Simulation summary

Formula; Symmetry; System; Method; Remark; Magnetic moment [μB/atom]; lab value
tetragonal Pb₂MnNSb; P4/mmm; same cell size and shape as Pb₂CaNSb; PBEsol+SOC; -; 0.98; -
monoclinic CoVRhSe₄; Cm; -; DFT (PBEsol); -; 0.10; -
TiVCr2N4; Pmmm; at 6 GPa; LAK; -; 0.69; -
CsMnFeO6; P-31c; -; MS0; not the ground state; 0.44; -
V3Re2Al; P4/mmm; -; optB88-vdW; -; 0.22; -
monoclinic MnNbS₄; P2/m; -; rev-vdW-DF2; -; 0.36; -
rhombohedral Mn₂Pd₄InAs; R-3m; same cell size and shape as Mn₂Pd₄InSb; r2SCAN meta-GGA; -; 1.14; -
trigonal V₂Pt₃S₄Se₆; P3m1; ε_biax = +1.5% in the (0001) plane; MS0; -; 0.16; -
orthorhombic Co₄CuNiAl₂; Cmmm; -; DFT (PBEsol); -; 0.59; -
Co3Cu; Pmmn; -; DFT (PBEsol); -; 1.25; -
tetragonal CrPd₅Cu₂; I4/mmm; -; WC; not the ground state; 0.35; -
monoclinic KCrO₂ (potassium chromite); C2/m; -; DFT (PBEsol); -; 0.00; -
Fe2Co; P-3m1; +1.2% biaxial strain in the (0001) plane; HSE12s; -; 2.63; -
SrMnPb; P4/nmm; -; PBEsol+SOC; not the ground state; 1.38; -
MnZr3O4F6; Fm-3m; -; PBE+U; -; 0.00; -
V2IrNi2Si4; P3m1; -; r2SCAN meta-GGA; -; 0.21; -
BaLaFeNbO6; I-4; -; MS2; -; 0.01; -
Hf2Mn2N; Cmmm; -; optB86b-vdW; -; 0.80; -
monoclinic TaVSi₃C₅; Cm; -; r2SCAN meta-GGA; -; 0.07; -
orthorhombic TaCo₆Al₅; Cmmm; -; DFT (PBEsol); -; 0.17; -
orthorhombic Co₂Au₅Si; Pbam; -; optB86b-vdW; -; 0.22; -
rhombohedral NaReF₆; R-3m; -; PBEsol+SOC; -; 0.23; -
cubic TaCo₂Al; Fm-3m; ε_biax = +1% in the (110) plane; r2SCAN meta-GGA; -; 0.50; unstrained TaCo2Al (L2_1, Fm-3m): saturation moment per atom 0.375 μB
cubic YFe₄Cu₃O₁₂; Im-3; up-up-down-down antiferromagnetic order; mBEEF; -; 0.00; -
trigonal Zr₂PdMn₃Al₂; P3m1; -; HSE06 hybrid DFT; -; 1.28; -
ScFeC2; Amm2; +1.6% biaxial strain in the (001) plane; DFT (PBEsol); -; 0.23; -
tetragonal NpCuSbO; P4/nmm; [110], [001] shear strain component = +5.4%; HSE06 hybrid DFT; -; 0.81; -
orthorhombic CoAl₂SO₈; Cmmm; -; DFT (PBEsol); -; 0.08; -
MoPt4Se10; C2/m; -; MVS; -; 0.15; -
cubic SrNiYTaO₆; F-43m; -; r2SCAN meta-GGA; -; 0.20; -
rhombohedral GdAgO₂; R-3m; -; HSE06 hybrid DFT; -; 1.75; -
tetragonal Pu₂Rh₂In; P4/mbm; [110], [001] shear strain component = +1.5%; PBEsol+D3(BJ); -; 1.96; -